{"compound": "CrFO", "space_group": "Pmmn, no. 59", "system": "(001) slab, F termination above Cr, from the bulk band edges", "method": "HSE06 hybrid DFT", "electron affinity χ [eV]": 4.38}
{"compound": "AsCaNaO4", "space_group": "Pnma, no. 62", "system": "(100) slab, Ca termination above 2 O, from the bulk band edges", "method": "HSE06 hybrid DFT", "electron affinity χ [eV]": 0.39}